Calculated properties

half-Heusler CoTiAs / PET-OMAD-S (machine-learned potential) (remark: without LO-TO splitting) / highest phonon wavenumber at q = 0 (without LO–TO splitting) 280 cm⁻¹